Computed values

formula  space group  method  volume scaling exponent of the magnetic moment  bulk modulus −V(∂P/∂V) [GPa]
AgScCr2O7  C2, monoclinic  r2SCAN+U  -0.19  95.4
Ag3BiF8  P2, monoclinic  DFT-r2SCAN  0.03  19.9
Ti2NiAl  I4/mmm, tetragonal  DFT-r2SCAN  1.67  135
Y3PN5  I4/mcm  DFT-r2SCAN  0.13  167
ScMn2Al5  I4/mmm, tetragonal  DFT-r2SCAN  1.56  84.9
Ba4AuIn  C2/c  DFT-r2SCAN  -2.46  13.2
Mn2Ga  Pnma  DFT-r2SCAN  0.79  75.7
Zr2FeH5  P4/ncc, tetragonal  DFT-r2SCAN  2.00  137